First-principles data

DFT (r2SCAN) run on trigonal ordered Ba0.5Ca0.5InSn [P-3m1] finished: σ_abs/V for a small spherical nanoparticle in water at λ = 400–700 nm = 12 μm²/μm³, σ_abs/V for a small spherical nanoparticle in water at λ = 700–1350 nm = 6.3 μm²/μm³
DFT (r2SCAN) run on hexagonal Ti5Si3N [P63/mcm] finished: σ_abs/V for a small spherical nanoparticle in water at λ = 400–700 nm = 13 μm²/μm³, σ_abs/V for a small spherical nanoparticle in water at λ = 700–1350 nm = 4.9 μm²/μm³
DFT (r2SCAN) run on NdCuGe2 [Cmcm] finished: σ_abs/V for a small spherical nanoparticle in water at λ = 400–700 nm = 15 μm²/μm³, σ_abs/V for a small spherical nanoparticle in water at λ = 700–1350 nm = 4.2 μm²/μm³
DFT (r2SCAN) run on orthorhombic Ca2LiGe3 [Pnnm] finished: σ_abs/V for a small spherical nanoparticle in water at λ = 400–700 nm = 10 μm²/μm³, σ_abs/V for a small spherical nanoparticle in water at λ = 700–1350 nm = 7.2 μm²/μm³